Simulation summary

compound; symmetry; method; remark; result
AuBe5-type UNi₅; -; r²SCAN; -; "maximum local moment m_max 0.81 μB; saturation magnetisation μ_0M_s 0.02 T; spin polarization ratio at the Fermi energy (absolute value) 68 %; energy change from FM to the most stable non-FM ordering 11 meV per magnetic atom"
Mg3Cr2F12; P-421m; r²SCAN; -; "maximum local moment m_max 2.38 μB; saturation magnetisation μ_0M_s 0.00 T; energy change from FM to the most stable non-FM ordering -8 meV per magnetic atom"
GdGaTiO5; Pbam; r2SCAN+U; the magnetic order is undecided; "maximum local moment m_max 6.88 μB; energy change from FM to the most stable non-FM ordering -0.6 meV per magnetic atom"
AgCu₃Ti₄O₁₂; Im3̄; r²SCAN; -; "maximum local moment m_max 0.63 μB; spin polarization ratio at the Fermi energy (absolute value) 0.00 %"
MnIn₁₇Ga₁₈As₃₅Se; Pm; r2SCAN+rVV10; -; "maximum local moment m_max 4.16 μB; saturation magnetisation μ_0M_s 0.00 T; energy change from FM to the most stable non-FM ordering -4 meV per magnetic atom"
EuIn₁₅Te₇Se₁₆I; P1; r2SCANh; -; "maximum local moment m_max 6.91 μB; saturation magnetisation μ_0M_s 0.06 T"
Sr3La5Al8O24; Pm-3m; r²SCAN; the magnetic order is undecided; "maximum local moment m_max 0.13 μB; saturation magnetisation μ_0M_s 0.08 T; spin polarization ratio at the Fermi energy (absolute value) 74 %; energy change from FM to the most stable non-FM ordering 1 meV per magnetic atom"
La₄FeGa₃O₁₂; R3̄c; r2SCAN+U; -; "maximum local moment m_max 3.98 μB; saturation magnetisation μ_0M_s 0.00 T; energy change from FM to the most stable non-FM ordering -1 meV per magnetic atom"